Simulation summary

With LDA on r2SCAN+rVV10 geometries, we obtain for a ferroelectric Pca2_1 Hf0.5Zr0.5O2(001) film sandwiched between N-terminated TiN(111) electrodes under short-circuit conditions (8 cation planes thick, ordered alloy, rock-salt TiN strained to fit the film, abrupt single-domain model, polarization counted from cubic fluorite, with 1 O removed for each outermost cation at its top interface, polarized away from the top interface) (remark: the same calculation in HSE06 missed its lab check) an electron Schottky barrier height with polarization pointing away from the interface of 1.98 eV, an electron barrier Φe at the interface with positive bound polarization charge of 3.96 eV, a p-type SBH (polarization away from the interface) of 2.10 eV and a hole injection barrier at the electrode to which the polarization points of 0.12 eV. With PBEsol on r2SCAN+rVV10 geometries, we obtain for a ferroelectric o-phase (Pca21) Hf0.5Zr0.5O2 (111) layer between two grounded Ru (0001) contacts (6 cation planes thick, ordered alloy, hcp Ru strained to fit the film, abrupt single-domain model, polarization counted from cubic fluorite, with Al in place of the metal of the electrode's first plane at its top interface, polarized toward the top interface) (remark: the same calculation in HSE06 missed its lab check) an electron Schottky barrier height with polarization pointing away from the interface of 1.47 eV, an electron barrier Φe at the interface with positive bound polarization charge of 1.15 eV, a p-type SBH (polarization away from the interface) of 2.54 eV and a hole injection barrier at the electrode to which the polarization points of 2.86 eV. With r2SCAN+rVV10, we obtain for ferroelectric orthorhombic (Pca2_1) Hf0.5Zr0.5O2(111) sandwiched between short-circuited Pt(111) electrodes (6 cation planes thick, ordered alloy, fcc Pt strained to fit the film, abrupt single-domain model, polarization counted from cubic fluorite, with 1/2 O added and 1/2 H added for each outermost cation at its top interface, polarized toward the top interface) (remark: the same calculation in HSE06 missed its lab check; an electrode reconstructed) an electron Schottky barrier height with polarization pointing away from the interface of 2.51 eV, an electron barrier Φe at the interface with positive bound polarization charge of 2.77 eV, a p-type SBH (polarization away from the interface) of 2.08 eV and a hole injection barrier at the electrode to which the polarization points of 1.82 eV. Calculations on a ferroelectric o-phase (Pca21) HfO2 (001) layer between two grounded Mo (110) contacts (8 cation planes thick, bcc Mo strained to fit the film, abrupt single-domain model, polarization counted from cubic fluorite, with 1/2 N added for each outermost cation at its top interface, polarized toward the top interface) with PBEsol with a finer k-mesh on r2SCAN+rVV10 geometries (remark: the same calculation in HSE06 missed its lab check) yield an electron Schottky barrier height with polarization pointing away from the interface of 1.63 eV, an electron barrier Φe at the interface with positive bound polarization charge of 1.60 eV, a p-type SBH (polarization away from the interface) of 2.74 eV and a hole injection barrier at the electrode to which the polarization points of 2.77 eV. With PBEsol on r2SCAN+rVV10 geometries, we obtain for wurtzite AlN(0001) sandwiched between short-circuited Ru(0001) electrodes (8 cation planes thick, hcp Ru strained to fit the film, abrupt single-domain model, with 1/3 N removed for each outermost cation at its top interface, polarized toward the top interface) (remark: the same calculation in HSE06 missed its lab check; a band edge may be pinned at the Fermi level) an electron Schottky barrier height with polarization pointing away from the interface of 2.43 eV, an electron barrier Φe at the interface with positive bound polarization charge of 0.18 eV, a p-type SBH (polarization away from the interface) of 1.71 eV and a hole injection barrier at the electrode to which the polarization points of 3.96 eV.